DFT results

Within rigid-ion Morse (force field), ordered Zr0.5Ti0.5O2 in No. 8 ((010) in-plane biaxial strain of -1.2%) is found to have a cell volume per atom of 13.4 Å^3/atom.
FeZnTe2 in No. 115 (ε_[110] = +1.2%, uniaxial) was studied in rev-vdW-DF2, where its largest on-site spin moment equals 2.704 Bohr magnetons, its energy relative to the unstrained structure equals 0.213 meV atom⁻¹ and its uniaxial stress σ (positive in tension) equals 0.264 GPa.
B3PAsSb in No. 8 was studied in GGA-PBEsol, where its bulk modulus B_0 equals 135 GPa.
Within RPBE, ordered Hf0.5Zr0.5 in No. 65 is found to have a ΔH_f of 0.11 eV per atom.
ZrTaN2 in No. 164 was studied in PET-OMat-S (machine-learned potential), where its G_Hill equals 132.3 GPa, its isotropic Young's modulus in the Voigt–Reuss–Hill (VRH) scheme equals 339.3 GPa, its c11 equals 394.5 GPa, its c12 equals 138.4 GPa, its c13 equals 204.1 GPa and its c33 equals 492.1 GPa.
Within rev-vdW-DF2, PbZnSSe in No. 156 is found to have a ΔH_f of -0.51 eV per atom.
ZrSi2CGe2 in Imm2 was studied in GGA-PBEsol, where its computed E_g equals 0.00 eV.
Within rigid-ion Morse (force field), Ti2GeO6 in No. 5 (remark: doubtful) is found to have a bulk modulus B_0 of 97 GPa.
Within PET-OMat-S (machine-learned potential), In2AlN3 in No. 156 is found to have a G_Hill of 65.82 GPa, an isotropic Young's modulus in the Voigt–Reuss–Hill (VRH) scheme of 170.1 GPa, a c11 of 233.7 GPa, a c12 of 86.76 GPa, a c13 of 74.29 GPa and a c33 of 291.0 GPa.
ZrSiO4 in No. 125 was studied in HSE, where its computed E_g equals 5.25 eV. Experiment gives ZrSiO4 (amorphous) a band gap of 6.0 eV.
Within GGA-PBE, Li4MoO4 in No. 87 (remark: doubtful: the k-mesh, or the interpolation on it, may be too coarse) is found to have a largest on-site spin moment of 0.447 Bohr magnetons.
Re2Si in I4/mmm was studied in GGA-PBEsol, where its θ_D from elastic constants equals 434.1 K.
Within GGA-PBE, Ag3NbSe4 in No. 215 is found to have a computed E_g of 1.44 eV.
Within revTPSS, MgPbF6 in No. 123 (external pressure of 6 GPa) is found to have a DOS within ~0.2 eV of E_F of 0.284 states/eV per atom.
Co2PtNiSi4 in No. 6 ((010) in-plane biaxial strain of -1%) was studied in GGA-PBEsol, where its cell volume per atom equals 12.3 Å^3/atom.
Within r²SCAN, TaVO5 in No. 6 (remark: doubtful: it includes the strain energy of another functional's geometry) is found to have a ΔH_f of -2.70 eV per atom.
A two-dimensional structure of NiSnO2Cl2 was studied in LDA, where its largest on-site spin moment equals 1.462 Bohr magnetons.
Within AM05, ordered ScIn0.5Ga0.5S3 in No. 164 is found to have a cell volume per atom of 22.3 Å^3/atom.
ZrTiSe4 in P2/m (+1.5% biaxial strain in the (100) plane) was studied in r2SCAN+D3(BJ), where its maximum distance from Ti to its first-shell neighbors equals 2.588 Å and its strain perpendicular to the (100) plane equals -0.793 %.
NaMnVF6 in P42nm was studied in PBE+U, where its cell volume per atom equals 13.5 Å^3/atom.
A sheet of MnSb2F12 (-0.75% uniaxial strain in its plane, at right angles to a shortest lattice vector) was studied in HSE03, where its largest on-site spin moment equals 4.286 Bohr magnetons.
A two-dimensional structure of PbSe was studied in HSE, where its computed smallest direct gap equals 1.673 eV.
HgSiNSb in No. 156 was studied in GGA-PBE, where its G_Hill equals 23.90 GPa, its isotropic Young's modulus in the Voigt–Reuss–Hill (VRH) scheme equals 63.32 GPa, its c11 equals 100.5 GPa, its c12 equals 41.10 GPa, its c13 equals 29.73 GPa and its c33 equals 143.6 GPa.
ordered Mg0.4Zn0.6S0.8Se0.2 in No. 160 was studied in GGA-PBEsol, where its ρ equals 3.548 g/cm^3, its average nearest-neighbor distance equals 2.361 Å, its a equals 3.911 Å, its cell parameter along the c axis equals 47.89 Å and its average distance from the Mg site to its 4 nearest neighbors equals 2.421 Å.
2H-SiC in No. 186 (ε_[11-20] = -1.5%, uniaxial) was studied in WC, where its computed E_g equals 2.00 eV. When unstrained SiC (2H, P63mc) is measured, the band gap is 3.3 eV.
Within PBEsol0, B2NP in Cmm2 (at 3 GPa) is found to have a computed E_g of 1.38 eV.
Within rev-vdW-DF2, SbF5 in No. 194 is found to have an electron band mass of 0.79 mₑ.
Within GGA-PBE, LiInTe2 in No. 156 ((0001) in-plane biaxial strain of +0.75%) is found to have an energy relative to the unstrained structure of 0.730 meV atom⁻¹ and an average of the two in-plane principal stresses (tension taken as positive) of 0.401 GPa.
AlCd2 in I4/mmm was studied in GGA-PBEsol, where its cell volume per atom equals 20.2 Å^3/atom.
ordered LiTa0.5Nb0.5O3 in No. 146 was studied in GGA-PBEsol, where its computed E_g equals 4.06 eV.
Within MACE-MPA-0 (machine-learned potential), MnFe2Si in Fm-3m (-2.4% uniaxial strain along [111]) is found to have an energy relative to the unstrained structure of 7.548 meV atom⁻¹ and a uniaxial stress σ (positive in tension) of -9.557 GPa.
Within PET-OMat-S (machine-learned potential), ordered Ge0.75Si0.25 in No. 156 ((0001) in-plane biaxial strain of -1.5%) is found to have a cell volume per atom of 22.3 Å^3/atom.